According to HSE, AlOF (I4/mmm, No. 139) has a computed energy band gap of 8.18 eV. According to r²SCAN+U, CsFeF$_{4}$ (P4/mmm, No. 123) has a computed energy band gap of 3.60 eV.